According to ωB97M-V/C-PCM//B3LYP-D4, the wet-etch step in which HF in water breaks the In-P bond of the InP cluster model In(OH)₂(H₂O)-PH₂ (no further explicit waters, etchant at 1 mol/L, a path on which the metal first binds the new group) (remark: this method missed its lab check; includes the metal's uptake of water; the metal may hold too few waters) has a G_rel of the reactant complex (RC) at 25 °C, with the infinitely separated reactants set to zero of -24.8 kJ/mol, a Gibbs energy of the first transition state relative to the separated reactants (2 H transfers, 25 °C) of 65.8 kJ/mol, a Gibbs energy of the first intermediate relative to the separated reactants (with the bond whole and no new group other than water on the metal, 25 °C) of 23.2 kJ/mol, a ΔG‡ of TS2 (In–F bond making with H transfer, 25 °C) measured from the separated reactants of 45.2 kJ/mol, a G(INT2) − G(separated reactants) at 25 °C (bond intact, new non-aqua ligand on the metal) of -12.3 kJ/mol and a Gibbs energy ΔG of the In–P bond-breaking transition state TS3 at 25 °C referenced to infinitely separated reactants of 10.2 kJ/mol.